DFT results

We ran LAK on r²SCAN geometries on an O atom (neighbours Ga at 1.81 Å (which has 4 O), In at 2.12 Å (6 O), In at 2.15 Å (6 O); 1.58 Å from the defect) at an O vacancy (charge +2; the missing O was bonded to 3 In and 1 Ga; nearest metals In at 2.0 Å, Ga at 2.2 Å, In at 2.4 Å, In at 2.8 Å and Zn at 3.5 Å) in reduced-density amorphous InGaZnO4 (ρ = 4.75 g cm⁻³) (remark: such values missed their lab check; a learned potential made the glass) and found that its quadrupole coupling C_Q of ¹⁷O is 4.84 MHz and its field-gradient asymmetry η is 0.28.